First-principles data

Compound, Symmetry, Theory, Result
Sn2Pd9Ca, P4/mmm, DFT-r2SCAN, "electrons per atom (filled shells, Pd 4d) 9.4; band centre from the Fermi level (filled shells, Pd 4d) -2.50 eV; electrons per atom (filled shells, Sn 5s) 1.4; band centre from the Fermi level (filled shells, Sn 5s) -7.40 eV; electrons per atom (filled shells, Sn 5p) 2.3; band centre from the Fermi level (filled shells, Sn 5p) -4.25 eV"
Cs3B12H12I, R-3m, DFT-r2SCAN, mean Bader charge (Cs) 0.87 e; mean Bader charge (B) 0.50 e; mean Bader charge (H) -0.66 e; mean Bader charge (I) -0.78 e